[ωB97M-V//ωB97X-D3(BJ)] gas-phase dissociation GeHEt3 → GeHEt2 + C2H5 (remark: not checked against measurements): bond dissociation energy at 0 K = 3.22 eV
[PBE0-D3(BJ)//ωB97X-D3(BJ)] cleavage of the AlCl–H2O bond in gas-phase AlCl(OH2) (remark: not checked against measurements): bond dissociation energy at 0 K = 0.33 eV
[r²SCAN-D4//ωB97X-D3(BJ)] gas-phase dissociation InMe2F → InMe2 + F (remark: not checked against measurements): bond dissociation energy at 0 K = 5.17 eV
[PBE0-D3(BJ)//ωB97X-D3(BJ)] loss of one Cu atom from Cu(PH3) to give PH3 in the gas phase (remark: not checked against measurements): bond dissociation energy at 0 K = 0.49 eV
[B2GP-PLYP-D3(BJ)//ωB97X-D3(BJ)] the gas-phase dissociation GeMe3(NHMe) → GeMe3 + NHMe (remark: not checked against measurements): bond dissociation energy at 0 K = 3.51 eV
[ωB97M-V//ωB97X-D3(BJ)] dissociation of CoOI into CoO and I in the gas phase (remark: not checked against measurements): bond dissociation energy at 0 K = 2.63 eV
[B2GP-PLYP-D3(BJ)//ωB97X-D3(BJ)] loss of one Te atom from Te(SiH3) to give SiH3 in the gas phase (remark: not checked against measurements): bond dissociation energy at 0 K = 2.64 eV
[B2GP-PLYP-D3(BJ)//ωB97X-D3(BJ)] dissociation of GeH3Cl into GeH3 and Cl in the gas phase (remark: not checked against measurements): bond dissociation energy at 0 K = 4.08 eV